First-principles data

Pb4S2SeTe [R-3m], Bi substituting for Pb (next to 3 S and 3 Se), 1 in 16 by LDA (remark: doubtful: it includes the strain energy of another functional's geometry) → ΔE_sub 0.9 eV
Ca-Y-Ir-Ga compound CaYIr2Ga [Imm2], (010) face, 8.6-Å-thick slab by PET-OMAD-S (machine-learned potential) → surface energy σ 1.4 J m-2
L1₂-ordered AgPt3, Li dopant on a Pt site (Li_Pt), with 8.33% lithium by r2SCAN → unit cell dimension a 3.958 Å, average nearest-neighbor distance at the 12-coordinate dopant site 2.782 Å, change in average atomic volume -0.717 %
Na3MoCl6 [P-31c], neutral Na vacancy (site 2 of 2), 40-atom cell, from the pure elements by r2SCAN+rVV10 → formation energy 3.6 eV
Sr-Au-Bi compound Sr2Au2Bi, (110) slab, film thickness ~14 Å, plane indexed on the ordered lattice, Ba replacing the outermost Sr atoms by PBEsol (remark: doubtful) → work function φ 2.1 eV
Mn3Fe2Co, (010) film, about 8 Å thick (on the ordered crystal's own axes), with Pt for the outermost Mn by HSE06 → electronic density of states near the Fermi level (within about 0.2 eV) 0.340 states/eV per atom, spin polarization around the Fermi energy -29.51 %, highest spin moment of any atom 3.854 μB
Mn-Co-Pt-Zn compound MnCoPtZn [F-43m] by PBEsol+DMFT → largest long-lived d-shell local moment in the paramagnetic state 3.659 μB, largest unscreened (instantaneous) d-shell local moment 3.796 μB
Ti-Cu-Ag compound Ti4CuAg5 [Amm2] by HSE06 → V/N 17 Å^3/atom
Tl2ZnF4 (thallium zinc fluoride) [I4/mmm], (100) face, 8.2-Å-thick slab by HSE06 → electron affinity 2.0 eV
Hf3S4Se2 [P31m] by LDA (VWN) → calculated lowest direct bandgap 1.443 eV
YFeSi (yttrium iron silicide) [P4/nmm], neutral Y monovacancy (V_Y), 24-atom simulation cell, with respect to the elemental phases by LDA (remark: doubtful: it includes the strain energy of another functional's geometry) → formation energy 3.8 eV
Ba4Ta2O9 (barium tantalum oxide) [P63/m] by HSE06 → calculated largest E_g near the Fermi energy 5.603 eV, calculated HOMO-LUMO gap 5.603 eV